{"formula": "slab of GaN(10-10) with one OH adsorbed at each top-layer Ga site and one H at each top-layer N site", "case": "etch step *Ga + *OH + HF(g) + H2O(g) → *Ga-F + H2O(g) + H2O(g) (HF turning OH into H2O, with H2O as the proton's relay), 0.99 nm² surface cell", "xc": "r2SCAN+rVV10", "Ga-F distance in the product between the atoms that were meant to bond [Å]": 3.42}